Computed values

Crystal, Symmetry, Case, Functional, Remark, Result
"one Ni atom on free-standing pristine graphene, at 4% biaxial tension", -, "where it lands, in a periodic sheet of 72 atoms", r2SCAN+rVV10, -, work function (on the atom's side) 4.24 eV
pseudomorphic Re on Cu(100), -, 2 monolayers, r2SCAN+rVV10, a stack has a lower form in a 2×2 cell, work function 5.26 eV; shortest distance from the first layer to substrate Cu 2.67 Å; Bader charge per atom of the first layer 0.08 e; magnitude of the top layer's Hirshfeld spin moment per atom 0.00 μB; top layer's d-band centre relative to the Fermi level -1.36 eV
copper, Fm3̄m, "suspended (111)-oriented film, 0.62 nm in thickness,, thickness: 3 atomic layers, adsorbate: N (ordered, top side only), coverage: 9 atoms/nm²", r²SCAN, this method missed its lab check on elements' work functions; the adsorbed layer is unstable against desorbing as molecules, work function (mean of the top and bottom faces) 5.67 eV
an adlayer of atomic Al on Al/Ni-terminated NiAl(110), -, 0.94 nm² cell, rev-vdW-DF2, lies above a mixture of thinner and denser layers in rev-vdW-DF2, work function (4.3 per nm²) 4.50 eV; mean Bader charge per adsorbate (4.3 per nm²) 0.65 e; work function (6.4 per nm²) 4.60 eV; mean Bader charge per adsorbate (6.4 per nm²) 0.40 e; work function (8.5 per nm²) 4.44 eV; mean Bader charge per adsorbate (8.5 per nm²) 0.40 e
cobalt metal, P6₃/mmc, "suspended (101̄0)-oriented film, 1.06 nm in thickness,, 10 atomic planes, both surfaces ending in Co 0.71 Å above the adjacent plane as cut", RPBE on rescaled PBEsol geometries, this method missed its lab check on elements' work functions, work function 4.53 eV
an adlayer of atomic O on Si/Ti-terminated C54-TiSi2(131) (axes a < b < c), -, 1.11 nm² cell, rev-vdW-DF2, -, work function (0.9 per nm²) 4.42 eV; mean Bader charge per adsorbate (0.9 per nm²) -1.45 e; work function (2.7 per nm²) 4.52 eV; mean Bader charge per adsorbate (2.7 per nm²) -1.45 e; work function (5.4 per nm²) 4.74 eV; mean Bader charge per adsorbate (5.4 per nm²) -1.51 e
CH overlayer on IrAl(110) with both Al and Ir exposed, -, surface cell area 1.02 nm², rev-vdW-DF2, the surface itself rearranges, work function (7.8 per nm²) 4.24 eV; mean Bader charge per adsorbate (7.8 per nm²) -0.95 e; work function (9.8 per nm²) 4.14 eV; mean Bader charge per adsorbate (9.8 per nm²) -0.91 e; work function (10.8 per nm²) 4.20 eV; mean Bader charge per adsorbate (10.8 per nm²) -0.93 e
clean W(110) surface after uptake of 21.2 F atoms/nm², -, 0.85 nm² surface cell, RPBE//r2SCAN+rVV10, "a rebuilt layer, which a real surface needn't reach; r2SCAN+rVV10 missed its lab check on level shifts", work function 5.36 eV; change in work function from the unmodified surface 0.71 eV
coherently strained Ni on Ir(100), -, 1 ML, r2SCAN+rVV10, -, work function 4.72 eV; shortest distance from the first layer to substrate Ir 2.50 Å; Bader charge per atom of the first layer 0.18 e; magnitude of the top layer's Hirshfeld spin moment per atom 0.75 μB; top layer's d-band centre relative to the Fermi level -1.53 eV
"cubic TaN(100), bare before modification, with each of 2.6 N per nm² replaced by 3 Cl", -, 0.77 nm² surface cell, RPBE//r2SCAN+rVV10, r2SCAN+rVV10's magnetism here may be an artefact; the starting surface has a lower form, work function 5.36 eV; change in work function from the unmodified surface 2.41 eV
CH₂CHCH₂ overlayer on CoSi(100) with both Co and Si exposed, -, surface cell area 1.17 nm², rev-vdW-DF2, -, work function (0.9 per nm²) 4.50 eV; mean Bader charge per adsorbate (0.9 per nm²) -0.68 e; work function (1.7 per nm²) 4.29 eV; mean Bader charge per adsorbate (1.7 per nm²) -0.70 e; work function (2.6 per nm²) 4.16 eV; mean Bader charge per adsorbate (2.6 per nm²) -0.73 e
coherently strained Pd on Zr(0001), -, 3-monolayer film, r2SCAN+rVV10, the slab's magnetism may be an artefact, work function 4.85 eV; shortest distance from the first layer to substrate Zr 2.70 Å; magnitude of the top layer's Hirshfeld spin moment per atom 0.41 μB; top layer's d-band centre relative to the Fermi level -1.58 eV
overlayer of CH₃C on Al-terminated Al₃Ti(110), -, surface cell area 1.4 nm², rev-vdW-DF2, -, work function (5.0 per nm²) 3.84 eV
CoAl, Pm-3m, "free-standing 0.66 nm diameter [110] nanowire, 12 atoms per repeat, as Al6Co6", RPBE on rescaled PBEsol geometries, this method missed its lab check on elements' work functions, work function 4.21 eV
adlayer of acac on Ni-terminated δ-Ni2Si(100) (axes b < a < c), -, "1.05 nm² cell, acac: acetylacetonate", rev-vdW-DF2, -, work function (1.0 per nm²) 4.38 eV; mean Bader charge per adsorbate (1.0 per nm²) -1.05 e; work function (1.9 per nm²) 4.06 eV; mean Bader charge per adsorbate (1.9 per nm²) -1.06 e; work function (2.9 per nm²) 3.46 eV; mean Bader charge per adsorbate (2.9 per nm²) -0.77 e
one V atom on free-standing graphene with a six-atom hole (one ring) whose 6 rim atoms are replaced by N, -, "where it lands, in a periodic sheet of 66 atoms", r2SCAN+rVV10, -, work function (on the atom's side) 4.07 eV
"initially clean NiSi(010) (Pnma setting, b the shortest axis) after adsorption of 3.5 Cl/nm²", -, 1.13 nm² surface cell, r2SCAN+rVV10, the starting surface has a lower form, work function 5.31 eV; change in work function from the unmodified surface 0.53 eV
adlayer of MoCp on Si-terminated Mo3Si(110), -, surface cell area 2.03 nm², rev-vdW-DF2, lies above a mixture of thinner and denser layers in rev-vdW-DF2, work function (2.5 per nm²) 3.86 eV; mean Bader charge per adsorbate (2.5 per nm²) 0.18 e
clean Pt(111) surface after uptake of 11.2 I atoms/nm², -, 0.80 nm² surface cell, r2SCAN+rVV10, "a rebuilt layer, which a real surface needn't reach; r2SCAN+rVV10's magnetism here may be an artefact; this method missed its lab check on level shifts", work function 6.18 eV; change in work function from the unmodified surface 0.39 eV
rhodium monosilicide, Pnma, "free-standing wire, 0.62 nm across and running along [001],, 14-atom Rh₇Si₇ repeat unit", RPBE on rescaled r2SCAN geometries, this method missed its lab check on elements' work functions, work function 4.31 eV
osmium, P6₃/mmc, "suspended (0001)-oriented film, 1.73 nm in thickness,, thickness of 8 atomic planes", RPBE on rescaled r2SCAN geometries, this method missed its lab check on elements' work functions, work function 5.13 eV
C₂H₅ adlayer on the Al-terminated γ-TiAl(110) surface, -, surface cell area 1.37 nm², rev-vdW-DF2, -, work function (0.7 per nm²) 4.38 eV; mean Bader charge per adsorbate (0.7 per nm²) -0.72 e
pseudomorphic platinum on a bare MgO (100) surface, -, 1 ML, r2SCAN+rVV10, -, work function 5.37 eV; shortest distance from the first layer to substrate O 2.27 Å; Bader charge per atom of the first layer -0.19 e; magnitude of the top layer's Hirshfeld spin moment per atom 0.81 μB; top layer's d-band centre relative to the Fermi level -1.83 eV
initially clean TiN(100) after adsorption of 11.2 Br atoms per nm², -, 0.71 nm² surface cell, RPBE//r2SCAN+rVV10, "a rebuilt layer, which a real surface needn't reach", work function 5.58 eV; change in work function from the unmodified surface 2.94 eV
molybdenum, Im3̄m, "suspended (100)-oriented film, 0.95 nm in thickness,, thickness of 6 atomic planes", r²SCAN, this method missed its lab check on elements' work functions, work function 3.73 eV
overlayer of NO on Si-terminated NiSi₂(111), -, surface cell area 1.15 nm², rev-vdW-DF2, the surface itself rearranges; lies above a mixture of thinner and denser layers in rev-vdW-DF2, work function (3.5 per nm²) 5.29 eV; mean Bader charge per adsorbate (3.5 per nm²) -2.07 e; work function (5.2 per nm²) 5.51 eV; mean Bader charge per adsorbate (5.2 per nm²) -2.14 e
an adlayer of CH3 on Si-terminated ZrSi2(021) (axes c < a < b), -, 0.92 nm² cell, rev-vdW-DF2, "the surface itself rearranges; at best metastable in rev-vdW-DF2; may be far too high, as forms that rebuild the surface were set aside", work function (12.0 per nm²) 3.42 eV; mean Bader charge per adsorbate (12.0 per nm²) -0.70 e
elemental tantalum, Im3̄m, "suspended (111)-oriented film, 0.67 nm in thickness,, thickness of 7 atomic planes", r²SCAN, "this method missed its lab check on elements' work functions; magnetic here, unlike the bulk, perhaps spuriously", work function 3.85 eV
CH₃O on CsCl-type RuSi(110) with mixed Ru/Si termination, -, surface cell area 0.97 nm², rev-vdW-DF2, "the surface itself rearranges; at best metastable in rev-vdW-DF2; may be far too high, as forms that rebuild the surface were set aside", work function (10.3 per nm²) 3.12 eV; mean Bader charge per adsorbate (10.3 per nm²) -0.79 e; work function (11.3 per nm²) 2.72 eV; mean Bader charge per adsorbate (11.3 per nm²) -0.79 e; work function (12.3 per nm²) 2.93 eV; mean Bader charge per adsorbate (12.3 per nm²) -0.76 e
molybdenum monophosphide, P6̄m2, "suspended (0001)-oriented film, 1.11 nm in thickness,, 7-atomic-layer slab, Mo termination on both surfaces, ordered F overlayer adsorbed on the upper one at a coverage of 5.5 atoms/nm²", r²SCAN, "this method missed its lab check on elements' work functions; magnetic here, unlike the bulk, perhaps spuriously", work function (mean of the top and bottom faces) 4.37 eV
scandium trialuminide, Pm3̄m, "free-standing wire, 0.46 nm across and running along [111],, 7-atom Al₅Sc₂ repeat unit", RPBE on rescaled r2SCAN geometries, this method missed its lab check on elements' work functions; partly reconstructed from the ideal cut, work function 3.49 eV
coherently strained Rh on W(100), -, 3-monolayer film, r2SCAN+rVV10, the slab's magnetism may be an artefact, work function 4.25 eV; shortest distance from the first layer to substrate W 2.57 Å; Bader charge per atom of the first layer -0.52 e; magnitude of the top layer's Hirshfeld spin moment per atom 0.00 μB; top layer's d-band centre relative to the Fermi level -1.72 eV